[r2SCAN on r2SCAN+rVV10 geometries] a free-standing (111) film of 4 cation layers cut from non-polar orthorhombic (Pbcn) HfO2, indexed on a 4.9 × 5.7 × 5.2 Å cell, bare (remark: not checked against measurements): parent-crystal ΔE vs. bulk monoclinic (P21/c) = 92.7 meV per cation